Computed values

crystal	space group	system	functional	remark	result
N2H4 adsorbed at Ru(10-15) with 2.4 nm⁻² of pre-adsorbed Me-amd	-	1.69 nm² cell, Me-amd: N,N'-dimethylacetamidinate	optB88-vdW//rev-vdW-DF2	the same calculation in rev-vdW-DF2 missed its lab check on clean surfaces; the clean surface's cell may differ in width	adsorption energy relative to that on the clean surface (positive = destabilized) 0.55 eV
the gas-phase ligand exchange Sn(C2H5)2(CH3)2 + Zn(C2H5)2 → Sn(C2H5)3(CH3) + Zn(C2H5)(CH3)	-	-	PBE0-D3(BJ)//ωB97X-D3(BJ)	not checked against measurements	298 K activation enthalpy for the singlet channel measured from the separated-reactant asymptote 120.3 kJ mol⁻¹
cubic rhodium aluminide	Pm-3m	germanium-for-aluminum substitution	RPBE on r2SCAN geometries	not checked against measurements	heat of solution of germanium (references: bulk Ge and bulk Al) 1.79 eV
oxidative addition of CH4 to Ir(C2H4)(acac) in the gas phase, giving IrH(C2H4)(acac)(CH3)	-	acac: acetylacetonate	ωB97M-V//ωB97X-D3(BJ)	this method missed its lab check on activation energies	enthalpy of the singlet transition state for step 2 of 2 relative to the separated reactants at 298 K -73.2 kJ mol⁻¹
bare Rh(111) substrate	-	ordered monolayer of the alkyne C12H5F17 (R-C≡CH → RCC* + ½ H2, R = 1H,1H,2H,2H-perfluorodecyl), molecules packed at 3.22 per nm², 2 to a cell	BEEF-vdW on rev-vdW-DF2 geometries	this kind of calculation missed its lab check; such changes were mostly too negative	overlayer-induced change in work function ΔW 0.22 eV
alpha-quartz silica	-	zirconium-for-silicon substitution neighboring a carbon-for-oxygen substitution, charge +1, spin 1/2, about C1 symmetry, nucleus: Si with 4 O at 1.59 to 1.65 Å, 2.73 Å from the atom with the most spin	DFT-HSE06	a lower, rearranged state exists	net spin within the atom's Voronoi cell 0.007 electrons; net p-electron spin within the atom's projector augmented-wave sphere 0.002 electrons; integrated d spin density inside the atomic PAW sphere 0.003 electrons
4H-silicon carbide	-	phosphorus-for-silicon substitution neighboring a beryllium-for-silicon substitution, 4H polytype, charge -1, Cs symmetry, atom: the defect's P, with 4 C as neighbours	HSE06 at r2SCAN's lattice	-	highest local vibrational mode (LVM) frequency with only this atom allowed to move 550 cm-1
bare InP(110)	-	recoil ejection of P from the surface, kick 25° from the outward normal at a random open azimuth to the P atom, which has 3 P-In bonds to the surface and lies 0.01 Å below the highest atom, 1.47 nm² cell at 0 K	HSE06 on r2SCAN geometries	not checked against measurements	unrelaxed removal energy of neutral P (all atoms fixed) 5.44 eV
adsorbate-free Mo(110)	-	band of the antisymmetric deformation of CH3 bonded to Mo and Si (mixed with the umbrella of CH3 bonded to Mo and Si; the lower in wavenumber of 2 such; one mode per cell) at the reacting site after the step SiHMe3 → SiMe3* + H*, 1.1 nm² supercell	DFT-PBEsol	such values missed their lab check in r2SCAN+rVV10; the product may have lower forms	ω_harm 1209 cm-1
amorphous oxide with a metal composition of In:Ga:Zn = 2:1:3	-	O atom (bonded to 3 In and 1 Ga; 2.75 Å from the defect) at interstitial H (charge +1; as a hydroxyl; nearest metals In at 2.5 Å, In at 2.6 Å, Ga at 2.6 Å, Zn at 2.7 Å and In at 2.7 Å)	HSE06 on r2SCAN geometries	such values missed their lab check; a learned potential made the glass	¹⁷O NMR quadrupolar coupling parameter C_Q 2.06 MHz
AlN(0001) with F:Al(top) = 3:4	-	reaction Al(OCH3)2* + F* + Si(CH3)3(OCH3)(g) → Al(OCH3)3* + SiF(CH3)3(g) at a top Al atom (originally bonded to 3 N and 3 F), surface unit cell of 1.33 nm²	ωB97M-V//r2SCAN+rVV10	not checked against measurements; a state may be metastable; the polar slab has an unscreened field	ΔE_uptake of the ligand -0.48 eV
polar orthorhombic (Pca21) HfO2 with Y on 6.25% of the cation sites and compensating vacancies on 1.56% of the O sites	-	(001) film at -2% biaxial strain, one quasi-random Hf30Y2O63 cell, uniform polarization reversal with the polar and spacer layers swapping roles	DFT-PBEsol	not checked against measurements	energy barrier to polarisation reversal, ΔE_b 63.8 meV per formula unit; energy of the switched state relative to the initial state, with the dopant sites unchanged 22.8 meV per formula unit; spontaneous polarization P_s (half the switched charge along c) 54.7 μC/cm2
a single Ag adatom on bare TaC(100)	-	-	RPBE	the same calculation in r2SCAN+rVV10 missed its lab check on barriers	E_a for hopping along the fast-diffusion direction 0.032 eV
protonolysis reaction AlF2I(g) + HI(g) → AlFI2(g) + HF(g)	-	-	PBE0-D3(BJ)//ωB97X-D3(BJ)	the same calculation in ωB97M-V missed its lab check on activation energies; the saddle lies below the separated products	298 K activation enthalpy for the singlet channel measured from the separated-reactant asymptote -14.3 kJ mol⁻¹
bare Pd(111) substrate	-	ordered monolayer of the phosphonic acid C6H7O3P (R-PO(OH)2 → RPO3H* + ½ H2, R = phenyl), molecules packed at 3.81 per nm², 2 to a cell	optB88-vdW on rev-vdW-DF2 geometries	this kind of calculation missed its lab check; r2SCAN+rVV10's magnetism here may be an artefact; such changes were mostly too negative; noisy by about 0.05 eV	overlayer-induced change in work function ΔW -1.31 eV
amorphous GaZnO_x (Ga/Zn = 5/1)	-	O atom (bonded to 3 Ga at 1.79 to 1.93 Å), sample 6, generated by quenching, no defect introduced	HSE06 on r2SCAN geometries	such values missed their lab check; a learned potential made the glass	¹⁷O NMR quadrupolar coupling parameter C_Q 4.77 MHz
trigonal Ni2Al3	P-3m1	Pt impurity, rich limits from the elemental reference phases or the onset of spontaneous vacancy formation, neglecting secondary compound phases	optB86b-vdW on r2SCAN geometries	the same calculation in r2SCAN missed its lab check	Q (V_Ni mechanism, equilibrium, Ni-rich, from the most stable site) 4.43 eV; equilibrium activation energy Q for diffusion via Ni vacancies in the Al-rich limit, measured from its lowest-energy site 2.89 eV
amorphous InGaO_x (In/Ga = 1/5)	-	Ga atom (bonded to 4 O; 3.82 Å from the defect) at an O vacancy holding one H (charge +1; as H on metal; the missing O was bonded to 3 Ga; nearest metals Ga at 1.7 Å, Ga at 2.1 Å, Ga at 2.2 Å, Ga at 3.4 Å and Ga at 3.6 Å)	DFT-r2SCAN	not checked against measurements; a learned potential made the glass; the structure isn't a minimum in HSE06; without the cell's charged background, about 0.2 eV higher per unit of positive charge; with the core hole its sign may differ	initial-state Ga 1s core-level binding energy shift relative to the Ga average in the defect-free film 0.07 eV; initial-state Ga 1s core-level binding energy shift relative to the same atom in the defect-free structure 0.01 eV
cubic magnesium oxide	Fm-3m	carbon-for-oxygen substitution, uncharged, 2 unpaired e⁻	PBEsol (partly with r2SCAN force constants) + T-matrix	not checked against measurements; leaves out scattering by the defect's spin or reorientation; the change in the bonds probably reaches beyond the atoms calculated	lowest resonance frequency of phonon scattering from scattering phase shifts, sharp and broad resonances alike 11 THz
clean (110) surface of tungsten	-	etch step CF4(g) → CF2 (on 1 W) + 2 F (each on 1 W) (CF4 breaking its C-F bond), surface unit cell of 1.13 nm²	RPBE//r2SCAN+rVV10	not checked against measurements	pre-reaction adsorption energy, negative for a bound state 0.14 eV; ΔE from the separated reactants to the product -1.90 eV
interstitial Si near the interface of HfO2/SiO2 on Si(001)	-	2.2 Å into the amorphous SiO2 from interface 2, the first interface of SiO2 with HfO2, bonded to 4 O at charge +2, bonded to 2 O at charge 0	TASK	one site in one model; shallow levels aren't counted; includes a wider rearrangement of the stack; the defect moves or rebonds away from this site; its depth differs with its charge	stable charge state at the Si VBM 2 e; equilibrium charge state at E_F = E_C in Si 0.00 e
amorphous InGaZnO4 with 6.9 OH per nm²	-	band of the symmetric C-H stretch of CH3 bonded to Al (2 modes per cell) at the reacting site after the step O-H* + AlMe3 → O-AlMe2* + CH4, 1.2 nm² cell	DFT-PBEsol	not checked against measurements; one small patch, and a learned potential made the glass; the product may have lower forms	infrared band strength per cell for out-of-plane polarisation 4.1 km/mol
Sn-O bond breaking by HF2⁻(aq) in SnO2 modeled as a Sn(OH)3-OSn(OH)3 cluster	-	4 additional explicit water molecules, 1 M etchant, pathway in which the metal first binds the incoming group	PBE0-D3(BJ)/SMD//B3LYP-D4	this method missed its lab check; the change with temperature is unreliable; the metal has fewer neighbors than in many solids, so may react far more easily than its film; the metal may hold too few waters; ωB97M-V's barriers on metals are below measured ones; forms with a further bridge, which can be much lower, were left out	log10 of the reaction rate per bond in 1/s from the Eyring equation at 80 °C with 1 M etchant 5.5
reaction Al(Cp)* → Al* + (Cp)* on Al-terminated NiAl(100)	-	-	RPBE//rev-vdW-DF2	an adsorbate's ring lies on the surface, and has nearly left its metal; the barrier may be far too high, as the path may not begin at the reactant's lowest pose	intrinsic activation energy of the surface step, from the adsorbed reactant 0.51 eV
single Cr atom on a free-standing 1H-MoS2 sheet one layer thick, with one S vacancy on its upper face, stretched 2% biaxially	-	at the transition state for crossing the sheet	r2SCAN+rVV10	the top is a crossing of two electronic states	out-of-plane position relative to the sheet centre plane -0.71 Å; net Bader charge of Cr 0.78 e; Hirshfeld spin moment of Cr 2.06 Bohr magnetons; net spin magnetization 0.0 Bohr magnetons; nearest-neighbor Cr–S distance 2.16 Å; nearest-neighbor Cr–Mo distance 2.21 Å
α-aluminum oxide	-	nitrogen-for-oxygen substitution neighboring a magnesium-for-aluminum substitution, charge 0, spin 1, about C1 symmetry, nucleus: Al with 5 O at 1.80 to 1.94 Å and 1 N at 2.25 Å, 2.25 Å from the atom with the most spin	DD-PBE0 on HSE06 geometries	-	²⁷Al quadrupolar coupling constant 4.42 MHz; net spin within the atom's Voronoi cell 0.016 electrons
TiN	Fm-3m	ordered alloy with W on 1 of 8 Ti sites, neutral Ti7WN8 cell of symmetry Fm-3m	DFT-r2SCAN	good to about 1 Å³	volume change per W atom relative to the pure host 1.0 Å³
Si(100)-(2×1), with one OH and one H on each dimer, and every OH on the same side of the row	-	band of the antisymmetric Hf-O stretch of O bonded to Hf and Si (mixed with the Si-O stretch of O bonded to Hf and Si; one mode per cell) at the reacting site after the step O-H* + O-HfCl3* → (O)2HfCl2* + HCl (earlier: HfCl4 binds at O-H and loses Cl as HCl), 1.2 nm² cell	r2SCAN+rVV10	not checked against measurements; the product may have lower forms	infrared band strength per cell for out-of-plane polarisation 0.1 km/mol
h-boron nitride	P6_3/mmc	vacancy on the boron sublattice neighboring a silicon-for-boron substitution, at the measured lattice, charge -1, spin 1/2, about C1 symmetry, nucleus: N with 2 B at 1.39 Å, 2.61 Å from the atom with the most spin	r2SCAN on HSE06 geometries	-	e²Qq/h (¹⁴N) 0.98 MHz; net spin within the atom's Voronoi cell 0.282 electrons
freestanding Hf0.5Zr0.5O2 membrane with (101) faces and 6 cation layers, derived from the polar oIII polymorph (Pca2_1)	-	c as the polar axis, Hf and Zr alternating plane by plane, 37 Å² slab cell with 1 × (F replacing O on its negative face plus F⁻ added on its positive face)	one-shot HSE06 on r2SCAN+rVV10 orbitals and geometries	not checked against measurements; the bare film is only metastable	reaction energy per pair of surface charges added to the bare film, consuming HF and releasing H2O (negative = favorable) -3.563 eV; ionization potential change ΔI compared with the bare slab (bulk valence band top to vacuum level, both faces averaged) 0.44 eV
near-interfacial V_O defect with one H atom added, a-HfO2 on a-SiO2	-	within non-crystalline SiO2, 1.5 Å from interface no. 1	HISS	one site in one model; not checked against measurements	passivation energy with respect to molecular H2 for E_F at midgap of amorphous HfO2 (exothermic < 0) -0.56 eV
the aqueous cleavage of the Si-O bond of Si(CH2CH2CF3)(CH3)2-OSiH3 (a cluster model of a silylated oxide or low-k film) by HF2⁻	-	3 further explicit waters, etchant at 1 mol/L, associative path	r2SCAN-D4/SMD//B3LYP-D4	this method missed its lab check; the change with temperature is unreliable	log10 of the reaction rate per bond in 1/s from the Eyring equation at 80 °C with 1 M etchant -1.2